First-principles data

## B2 F8 Mg1 (C2/m, No. 12), neutral boron vacancy defect (Vac_B), 33-atom cell
HSE06+D3(BJ) results
theoretical widest gap near the Fermi level: 4.692 eV
theoretical gap between filled and empty levels: 3.941 eV
net spin moment of the cell: 1 μB
largest spin moment on one atom: 0.507 μB

## Cd1 Mg2 O4 Zn1 (Pm, No. 6)
MVS results
theoretical widest gap near the Fermi level: 1.932 eV
theoretical gap between filled and empty levels: 1.932 eV

## Mg1 Sr1 Zn1 (P31m, No. 157)
HSE06 hybrid DFT results
density of states within about 0.4 eV of the Fermi level: 0.646 states/eV per atom

## Cr1 O6 Pd2 (C2/m, No. 12), two-dimensional (2D) nanosheet, 3 layers
r2SCAN+rVV10 results
work function: 7.72 eV

## Au2 Sc1 Si1 (Cmcm, No. 63)
BEEF-vdW results
density of states within about 0.2 eV of the Fermi level: 0.410 states/eV per atom

## Al3 As5 Ga2 (Cm, No. 8), (0 1 0)-oriented surface, 4.0 Å film
vdW-DF3-opt2 results
electron affinity: 3.85 eV

## F12 Ni1 Ta2 (P-1, No. 2), two-dimensional (2D) nanosheet, 2 layers
HSE06 hybrid DFT results
theoretical band gap: 6.35 eV

## Se4 Sn1 Ti1 (P-1, No. 2), indium dopant on a tin site (In_Sn), 1 in 4
TM results
density of states within about 0.4 eV of the Fermi level: 0.390 states/eV per atom

## MgHfZn11 (P-1), Li substituting for Zn (site 5 of 7), 1 in 22
r2SCAN meta-GGA results
lattice constant a: 5.239 Å
lattice constant b: 6.558 Å
lattice constant c: 6.676 Å
mean distance from the doped site to its 12 nearest neighbours: 2.735 Å
change in volume per atom: -0.233 %

## Cu2 S1 Se2 Si1 (Cmc21, No. 36)
GGA-PBEsol results
formation energy: -0.33 eV per atom

## Al4 Ni1 Rh3 (P4/mmm, No. 123), cobalt dopant on a rhodium site (Co_Rh) (14-fold site), 1 in 12
r2SCAN meta-GGA results
substitution energy: 1.40 eV

## Au2 Sc2 Zn3, thin film exposing the (100) face, about 9 Å thick (on the ordered crystal's own axes), with Pt for the outermost Au
HSE06 hybrid DFT results
theoretical band gap: 0.00 eV

## In1 Pd3 (Pm-3m, No. 221), (3 1 1)-oriented surface, 4.8 Å film
GGA-PBEsol results
density of states within about 0.2 eV of the Fermi level: 0.658 states/eV per atom

## Al1 Ba1 Sr1 Zn1 (R3m, No. 160)
GGA-PBEsol results
lowest optical phonon at the zone centre (negative if imaginary): 54.72 cm⁻¹

## Mg2Sn5 (P4/mbm), (100) surface, 5.2 Å film
HSE06 hybrid DFT results
remark: doubtful: it includes the strain energy of another functional's geometry
surface energy: 0.47 J/m²

## Cd4 Hg1 Se1 Te4 (I-4, No. 82)
r2SCAN meta-GGA results
theoretical widest gap near the Fermi level: 0.774 eV
theoretical gap between filled and empty levels: 0.774 eV

## Cu1 Ga3 Pd4 Y2 (P-4m2, No. 115)
HSE06 hybrid DFT results
density of states within about 0.4 eV of the Fermi level: 0.431 states/eV per atom

## Al1 Bi2 In1 (I-42d, No. 122), (1 1 0)-oriented surface, 9.3 Å film
rev-vdW-DF2 results
electron affinity: 4.02 eV

## Pb4 S2 Se3 Sn1 (R-3m, No. 166)
GGA-PBEsol results
bulk modulus: 56 GPa

## Au4 In1 Mg1 Sc2, thin film exposing the (11-20) face, about 12 Å thick ({110} on the underlying cubic axes)
optPBE-vdW results
work function: 4.16 eV

## In3 Ni2 (P-3m1, No. 164), rhenium dopant on a nickel site (Re_Ni), 1 in 12
HSE06 hybrid DFT results
remark: doubtful
substitution energy: 2.41 eV

## CaMg2Rh (Pnma), (010) surface, 3.9 Å film
PET-MAD-S 1.6 (machine-learned potential) results
remark: doubtful
surface energy: 0.85 J/m²

## LN-type zinc metatitanate, chromium dopant on a titanium site (Cr_Ti), 1 in 8
r2SCAN+rVV10 results
net spin moment of the cell: 2 μB
largest spin moment on one atom: 1.753 μB

## C15 LuRh2 (Fd-3m, No. 227), ruthenium dopant on a rhodium site (Ru_Rh), 1 in 16
r2SCAN+rVV10 results
substitution energy: 0.68 eV

## C3 Hf4 N1 (P4/mmm, No. 123), (1 1 0)-oriented surface, 6.9 Å film
SOGGA results
remark: doubtful: it includes the strain energy of another functional's geometry
surface energy: 2.02 J/m²

## Au1 I7 Pb2 (P-1, No. 2), neutral lead vacancy defect (Vac_Pb), 30-atom cell
PBE0 results
theoretical gap between filled and empty levels: 2.154 eV

## Zr2Ir3In2 (R-3m), neutral Zr vacancy, 28-atom cell, from the pure elements
r2SCAN+D3(BJ)-ATM results
formation energy: 4.37 eV

## Nb1 Ta8 (I4/mmm, No. 139), (1 1 0)-oriented surface, 7.0 Å film
r2SCAN meta-GGA results
density of states within about 0.2 eV of the Fermi level: 1.354 states/eV per atom

## Cd2 Ge2 Sr1 (I4/mmm, No. 139), (1 0 0)-oriented surface, 4.5 Å film
r2SCAN meta-GGA results
mean distance to the nearest neighbour: 2.753 Å
distance between the film's outermost nuclei: 2.478 Å
shortest distance between two atoms: 2.575 Å

## Cu3Ge (copper germanide) (I4/mmm, No. 139), (1 0 0)-oriented surface, 11.0 Å film
r2SCAN+SOC results
remark: doubtful: it includes the strain energy of another functional's geometry
surface energy: 1.30 J/m²

## B82-Zr2Al (P63/mmc)
GGA-PBEsol results
density of states within about 0.4 eV of the Fermi level: 0.953 states/eV per atom
shear modulus (Hill average): 57.30 GPa
Young's modulus (Hill average): 146.5 GPa
elastic constant C11: 187.9 GPa
elastic constant C12: 93.07 GPa
elastic constant C13: 56.81 GPa

## W3MoS7Se (Pm), neutral W interstitial, 24-atom cell, from the pure elements
r2SCAN+rVV10 results
remark: doubtful: the cells may differ in a second way, such as a distortion that only some of them made, so their differences needn't come from the stated change
formation energy: 3.94 eV